When SrMgSbI (space group R-3m) is calculated with r²SCAN + SOC, the magnitude of the valence-band spin splitting is 0.00 meV, the spin-splitting coefficient α_VB is 0.00 eV Å, the conduction-band spin splitting is 0.00 meV and the spin-splitting strength α in the conduction band is 0.00 eV Å.

We ran r²SCAN + SOC on Ba4Sb2O (space group I4mm, no. 107) and found that its magnitude of the valence-band spin splitting is 0.00 meV and its conduction-band spin splitting is 0.00 meV.

We ran r²SCAN + SOC on C15H15IN2O4 (space group Cc, no. 9) and found that its magnitude of the valence-band spin splitting is 1 meV and its conduction-band spin splitting is 0.00 meV.

We ran r²SCAN + SOC on NbInBaO5 (space group C2/c, no. 15) and found that its magnitude of the valence-band spin splitting is 0.00 meV, its spin-splitting coefficient α_VB is 0.00 eV Å, its conduction-band spin splitting is 0.00 meV and its spin-splitting strength α in the conduction band is 0.00 eV Å.

We ran r²SCAN + SOC on SbSe6IF6 (space group P2/c, no. 13) and found that its magnitude of the valence-band spin splitting is 0.00 meV, its spin-splitting coefficient α_VB is 0.00 eV Å, its conduction-band spin splitting is 0.00 meV and its spin-splitting strength α in the conduction band is 0.00 eV Å.

We ran r²SCAN + SOC on C32H26N2O2S4 (space group P-1, no. 2) and found that its magnitude of the valence-band spin splitting is 0.00 meV, its spin-splitting coefficient α_VB is 0.00 eV Å, its conduction-band spin splitting is 0.00 meV and its spin-splitting strength α in the conduction band is 0.00 eV Å.

When silver aluminum telluride (space group Pmn2_1, no. 31) is calculated with r²SCAN + SOC, the magnitude of the valence-band spin splitting is 0.00 meV, the spin-splitting coefficient α_VB is 0.24 eV Å, the conduction-band spin splitting is 0.00 meV and the spin-splitting strength α in the conduction band is 0.40 eV Å.

When CaAg2(CO3)2 (space group R-3) is calculated with r²SCAN + SOC, the magnitude of the valence-band spin splitting is 0.00 meV, the spin-splitting coefficient α_VB is 0.00 eV Å, the conduction-band spin splitting is 0.00 meV and the spin-splitting strength α in the conduction band is 0.00 eV Å.